First-principles data

| compound | symmetry | case | functional | remark | result | expt. |
|---|---|---|---|---|---|---|
| monoclinic KCl₂(010) | #12 | 8.6 Å thick layer | HSE12 | doubtful: it includes the strain energy of another functional's geometry | surface formation energy 0.26 J/m² | - |
| monoclinic ordered Sn₀.₈Ge₀.₂Se₂ | #12 | two-dimensional crystal, 1L | HSE06+D3 | - | cleaving energy 0.22 J/m² | - |
| orthorhombic InGa₂AlSb₄ | #38 | neutral aluminum antisite on the gallium site (Al_{Ga}), 32-atom supercell, referenced to the pure elements | DFT (PBEsol) | - | E_form -0.02 eV | - |
| Nb3Ru4Al | P4/mmm | (110) surface, 4.3 Å film | HISS | - | electronic DOS in a window of about ±0.2 eV centered on the Fermi energy 0.653 states/eV per atom | - |
| rhombohedral SrLaPSe | #160 | neutral phosphorus vacancy defect (Vac_{P}), 28-atom supercell | DFT (PBEsol) | doubtful: the k-mesh, or the interpolation on it, may be too coarse | computed max. energy gap near E_F 0.704 eV | - |
| hexagonal ZrFe₃B₂ | #191 | - | PBEsol+SOC | - | total magnetic moment per atom 0.40 μB per atom | - |
| orthorhombic CuGeNO | #26 | - | PET-OMAD-S (machine-learned potential) | - | mean atomic volume 13.2 Å^3/atom | - |
| tetragonal CaInAs(100) | #129 | 12.5 Å thick layer | DFT-LDA | doubtful: it includes the strain energy of another functional's geometry | surface formation energy 0.84 J/m² | - |
| BaPtSi3 | I4mm | Au substituting for Pt, 1 in 5 | DFT (PBEsol) | - | electronic DOS in a window of about ±0.4 eV centered on the Fermi energy 0.316 states/eV per atom | - |
| VTe4 | - | sheet | PBEsol+DMFT | - | largest persistent d-electron local moment in the paramagnet 1.637 μ_B; largest unscreened (instantaneous) d-shell local moment 2.309 μ_B | - |
| tetragonal La₂SbTe₃ | #129 | phosphorus substitutional on tellurium (P_{Te}) (site 1 of 3), 16.7% P-doped | r2SCAN meta-GGA | - | electronic DOS in a window of about ±0.4 eV centered on the Fermi energy 0.205 states/eV per atom | - |
| trigonal LaTlI | #164 | two-dimensional crystal, 1L | EV93 | - | electron affinity χ 3.18 eV | - |
| cubic ZrPtNi₄ | #216 | - | DFT (PBEsol) | - | electronic DOS in a window of about ±0.4 eV centered on the Fermi energy 1.144 states/eV per atom | - |
| cubic RhBiSe(001) | #198 | 9.4 Å thick layer | r2SCAN meta-GGA | - | surface formation energy 0.82 J/m² | - |
| rhombohedral FrRuF₆(112̄0) | #166 | 12.2 Å thick layer | DFT (PBEsol) | - | largest on-site spin moment 1.720 μ_B | - |
| tetragonal Ca₅Mg₄Y | #123 | - | DFT (PBEsol) | - | electronic DOS in a window of about ±0.2 eV centered on the Fermi energy 1.185 states/eV per atom | - |
| orthorhombic Te₂Br | #62 | iodine substitutional on bromine (I_{Br}) (site 2 of 2), 1 in every 16 substituted | r2SCAN+rVV10 | - | energy of substitution 0.28 eV | - |
| tetragonal Mn₂Al | #139 | - | PET-OMat-S (machine-learned potential) | - | bulk modulus 204 GPa | - |
| S | P3221 | - | DSH | - | computed max. energy gap near E_F 3.565 eV; computed HOMO-LUMO gap 3.565 eV | S (orthorhombic, Fddd): band gap 2.6 eV |
| Ti3Ta2NbGe4 | Amm2 | - | DFT-LDA | doubtful: it includes the strain energy of another functional's geometry | formation enthalpy -0.62 eV per atom | - |
| orthorhombic Sc₂SbBi | #57 | - | DFT (PBEsol) | without LO-TO splitting | top zone-centre optical mode 268 cm-1 | - |
| In3AlN3As | Pm | P substituting for As, 1 in 4 | HSE06 hybrid DFT | doubtful: the cells may differ in a second way, such as a distortion that only some of them made, so their differences needn't come from the stated change | energy of substitution -0.56 eV | - |
| orthorhombic Ba₃Ge₄(100) | #71 | 6.4 Å thick layer | DFT (PBEsol) | - | surface formation energy 0.58 J/m² | - |
| SrHN | Cmcm | (001) surface, 10.8 Å film | optB88-vdW | - | electron affinity χ 1.66 eV | - |
| tetragonal Cs₄SnPb₃Br₁₂ | #87 | - | mBEEF | - | m_h* (harmonic average over directions) 0.215 m₀ | - |
| monoclinic RbTlO | #12 | - | WC | - | computed direct band gap 1.563 eV | - |
| trigonal MnIr₃Al₂ | #164 | - | HSE06 hybrid DFT | - | electronic DOS in a window of about ±0.2 eV centered on the Fermi energy 0.186 states/eV per atom; spin polarization ratio near the Fermi energy 42.18 %; largest on-site spin moment 4.096 μ_B | - |
| tetragonal Ta₈Cr(110) | #139 | 20.6 Å thick layer | HISS | - | electron work function 5.12 eV | - |
| tetragonal CoPtNi₂Al₄ | #139 | neutral platinum antisite on the nickel site (Pt_{Ni}), 32-atom supercell | DFT-LDA | - | electronic DOS in a window of about ±0.4 eV centered on the Fermi energy 0.550 states/eV per atom; spin polarization ratio near the Fermi energy -1.25 %; total spin magnetic moment of the cell 0.373 μ_B; largest on-site spin moment 0.097 μ_B | - |
| hexagonal HfNiP | #187 | aluminum substitutional on nickel (Al_{Ni}), 1 in every 12 substituted | MS1 | doubtful: it includes the strain energy of another functional's geometry | energy of substitution 1.95 eV | - |
| CsCu4S3 | P4/mmm | neutral Cs vacancy, 32-atom cell | r2SCAN meta-GGA | - | average outward breathing displacement of the defect's nearest neighbours -0.003 angstrom; largest displacement magnitude among host-lattice atoms 0.042 angstrom | - |
| cubic Yb₄As₃ | #220 | - | MVS | - | electronic DOS in a window of about ±0.4 eV centered on the Fermi energy 0.601 states/eV per atom | - |